Computed values

Formula & Symmetry & Case & Theory & Remark & Result \\
\hline
ordered Hf$_{0.5}$Zr$_{0.5}$O$_{2}$ & Pc, monoclinic & Ta atom occupying a Hf lattice site ($\mathrm{Ta_{Hf}}$), net spin 0 μB at charge -3 and 1 μB at charge -4 & HISS & the carrier changes its orbital on the way; from an extrapolated curve; such barriers missed their lab check, and real ones can be far lower & classical electron trapping barrier from configuration-coordinate potential energy curves, defect charge -3 before capture 0.14 eV \\
bixbyite In$_{2}$O$_{3}$ & - & N-vacancy pair ($\mathrm{N_{O}}$–$\mathrm{V_{In}}$), on the In site with 6 O neighbours at a mean 2.19 Å, net spin 0 μB at charge +2 and 1 μB at charge +1 & HSE06 & it has rearranged away from the named sites; one charge is never the lowest (negative U); from an extrapolated curve; such barriers missed their lab check, and real ones can be far lower & classical electron trapping barrier from configuration-coordinate potential energy curves, defect charge +2 before capture 0.29 eV; Marcus barrier for electron capture in charge state +2 0.28 eV \\
baddeleyite (ZrO$_{2}$) & - & La atom occupying a Zr lattice site ($\mathrm{La_{Zr}}$), net spin 2 μB at charge +1 and 1 μB at charge 0 & r2SCAN & the same atoms are lower as another defect; one charge would lose its carrier to a band; the host also self-traps holes; from an extrapolated curve; such barriers missed their lab check, and real ones can be far lower & classical hole-capture energy barrier from the crossing of the configuration-coordinate curves, initial charge 0 0.24 eV; Marcus barrier for hole capture in charge state 0 0.27 eV \\
beta-Ga$_{2}$O$_{3}$ & - & Re atom occupying a Ga lattice site ($\mathrm{Re_{Ga}}$), on the Ga site with 4 O neighbours at a mean 1.84 Å, net spin 0 μB at charge +4 and 1 μB at charge +3, in a metastable form at charge +3 & DD-r2SCAN & one vibration describes it poorly; the host also self-traps holes; such barriers missed their lab check, and real ones can be far lower & classical hole-capture energy barrier from the crossing of the configuration-coordinate curves, initial charge +3 0.01 eV; Marcus barrier for hole capture in charge state +3 0.00 eV \\
cubic Y$_{2}$O$_{3}$ & - & Zn atom occupying an Y lattice site ($\mathrm{Zn_{Y}}$), on the Y site with 6 O neighbours at a mean 2.28 Å, net spin 3 μB at charge +2 and 2 μB at charge +1, in a metastable form at charge +1 & DD-r2SCAN & the same atoms are lower as another defect; the spin is unsure; the carrier changes its orbital on the way; the host also self-traps holes; from an extrapolated curve; such barriers missed their lab check, and real ones can be far lower & classical hole-capture energy barrier from the crossing of the configuration-coordinate curves, initial charge +1 0.00 eV \\
B4 ZnO & - & As atom occupying a Zn lattice site ($\mathrm{As_{Zn}}$), net spin 0 μB at charge +3 and 1 μB at charge +2 & DD-r2SCAN & one charge is never the lowest (negative U); such barriers missed their lab check, and real ones can be far lower & classical hole-capture energy barrier from the crossing of the configuration-coordinate curves, initial charge +2 0.11 eV \\
diamond-cubic Ge & Fd-3m, cubic & Al-N pair ($\mathrm{Al_{Ge}}$–$\mathrm{N_{Ge}}$), net spin 1 μB at charge -1 and 0 μB at charge -2 & HISS & one charge is never the lowest (negative U); such barriers missed their lab check, and real ones can be far lower & classical electron trapping barrier from configuration-coordinate potential energy curves, defect charge -1 before capture 0.00 eV; Marcus barrier for electron capture in charge state -1 0.00 eV; Marcus barrier for hole capture in charge state -2 0.10 eV \\
tungstenite (WS$_{2}$) & P6$_{3}$/mmc, hexagonal & N atom occupying a S lattice site ($\mathrm{N_{S}}$), net spin 1 μB at charge 0 and 0 μB at charge -1 & HSE06 & from an extrapolated curve; such barriers missed their lab check, and real ones can be far lower & classical hole-capture energy barrier from the crossing of the configuration-coordinate curves, initial charge -1 0.42 eV \\
4H-SiC & - & Al-Ge pair ($\mathrm{Al_{Si}}$–$\mathrm{Ge_{Si}}$), on the hexagonal site of Si and the hexagonal site of Si, net spin 1 μB at charge 0 and 0 μB at charge -1 & HISS & the pair isn't bound at some charges; from an extrapolated curve; such barriers missed their lab check, and real ones can be far lower & classical hole-capture energy barrier from the crossing of the configuration-coordinate curves, initial charge -1 0.00 eV; Marcus barrier for hole capture in charge state -1 0.01 eV \\
h-BN & P6$_{3}$/mmc, hexagonal & Al atom occupying a B lattice site ($\mathrm{Al_{B}}$), net spin 1 μB at charge -1 and 0 μB at charge -2 & DD-r2SCAN & one charge is never the lowest (negative U); such barriers missed their lab check, and real ones can be far lower & classical electron trapping barrier from configuration-coordinate potential energy curves, defect charge -1 before capture 0.02 eV; Marcus barrier for electron capture in charge state -1 0.02 eV \\